Calculated properties

According to HSE06, β-zirconium monosilicide in Cmcm (+1.5% strain applied along the [100] axis) has a calculated band gap of 0.0 eV. As measured, unstrained ZrSi (phase not stated) has a band gap of 0 eV (metallic, no gap).

According to HSE06, Ba4TiRuO8 in Cmmm (-1.5% uniaxial strain along [010], other dimensions held) has a net moment of 0.1 μB per atom.